{"compound": "monoclinic TaF3Br", "space_group": "C2/m", "method": "HSE06+D3(BJ)", "theoretical minimum direct band gap [eV]": 3.018, "isotropic shear modulus μ (Hill approximation) [GPa]": 9.14, "Young's modulus E in the Hill approximation [GPa]": 23.60, "Poisson's ratio (Voigt–Reuss–Hill average)": 0.290}
{"compound": "orthorhombic C4H12Si", "space_group": "Pnma", "system": "at 4 gigapascals", "method": "r2SCAN+D4", "theoretical minimum direct band gap [eV]": 6.990}
{"compound": "Ba2BiBr", "space_group": "R-3m", "system": "-3% biaxial strain in the (0001) plane", "method": "WC", "theoretical minimum direct band gap [eV]": 0.667}
{"compound": "trigonal ScGe2BiTe5", "space_group": "P3m1", "system": "-3% (0001) biaxial strain, out-of-plane dimension fixed", "method": "evGW0@r2SCAN", "theoretical minimum direct band gap [eV]": 0.757}
{"compound": "monoclinic C4H6N6O3", "space_group": "C2/c", "system": "at 3 gigapascals", "method": "LDA", "theoretical minimum direct band gap [eV]": 2.251}
{"compound": "cubic PbSiCl6", "space_group": "Fm-3m", "method": "PBEsol+D3", "theoretical minimum direct band gap [eV]": 1.813}
{"compound": "CTe2", "space_group": "Pbcn", "system": "-1.6% biaxial strain in the (001) plane", "method": "HSE06+D3", "theoretical minimum direct band gap [eV]": 1.465, "hole effective mass (harmonic mean over directions) [m₀]": 0.443, "strain energy per atom [meV atom⁻¹]": 0.671, "average in-plane stress (σxx + σyy)/2 (tensile > 0) [GPa]": -0.124}
{"compound": "Si2H7NS", "space_group": "Cc", "system": "+1.5% biaxial strain in the (001) plane, other dimensions held", "method": "DD-r2SCANH", "theoretical minimum direct band gap [eV]": 5.300}